Simulation summary

* ZrVMn4 (F-43m), neutral V vacancy, 24-atom cell, from the pure elements: r2SCAN (remark: doubtful) E_f 3.88 eV
* InGaSb2 (Pmc21), (110) surface, 11.6 Å film: LDA electron affinity (EA) 4.16 eV
* Mg2Ir5CoB2 (P4/mbm, tetragonal): r2SCAN electronic density of states near the Fermi level (within about 0.4 eV) 0.404 states/eV per atom, spin polarization near the Fermi level -27.16 %, maximum site-projected spin moment 2.258 Bohr magnetons
* Sr2Ti2AsSbOF2 (I4mm, tetragonal), (100) surface plane, 6.1 Å thick film: r2SCAN work function 2.96 eV
* Cs2BaSn2S4 (C2/m, monoclinic), (010) surface plane, 6.2 Å thick film: LDA calculated smallest direct gap 1.660 eV
* Ga4Ge2SeS (I-4): mBEEF (remark: doubtful: the cell isn't fully relaxed) mean atomic volume 23.0 Å^3/atom
* ZrPd4Zn5 (P4/mmm), neutral Pd vacancy (next to 5 Pd, 8 Zn and 1 Zr), 40-atom cell, from the pure elements: r2SCAN E_f 1.57 eV
* Fe4Ir7Ni (P-3m1, trigonal): PBEsol+DMFT largest persistent d-electron local moment in the paramagnet 1.562 Bohr magnetons, instantaneous d-shell moment (maximum over sites) 2.305 Bohr magnetons
* CoPt3Ni2 (Cmmm, orthorhombic), (010) surface plane, 17.0 Å thick film: r2SCAN electronic density of states near the Fermi level (within about 0.2 eV) 0.979 states/eV per atom, spin polarization near the Fermi level -65.33 %, maximum site-projected spin moment 2.256 Bohr magnetons
* MoMnGaC (P-3m1): r2SCAN heat of formation -0.18 eV atom⁻¹
* L12 NbIr3, iron substituting for niobium (Fe_Nb), substitution level 1/8: PBEsol substitution energy E_sub 2.50 eV
* AuCu4Sn (F-43m, cubic), neutral gold-on-tin antisite defect (Au_Sn), pure-element reservoirs, 24-atom supercell: r2SCAN+D3(BJ) (remark: doubtful) E_f 0.05 eV
* In4GaTe3Se2 (C2/m, monoclinic), neutral gallium-on-selenium antisite defect (Ga_Se), 30-atom supercell: r2SCAN mean outward relaxation of the nearest neighbours around the defect -0.120 Å, maximum host-atom displacement 0.127 Å
* Ga2AlN2As (Imm2, orthorhombic): vdW-DF-cx electronic density of states near the Fermi level (within about 0.2 eV) 0.096 states/eV per atom
* Li2BaAs2 (I4/mmm, tetragonal): vdW-DF-cx bulk elastic modulus 41 GPa
* In7GaSe8, nanosheet: HISS calculated widest DOS gap near the Fermi level E_F 2.626 eV, calculated gap between the highest occupied and lowest unoccupied levels 2.626 eV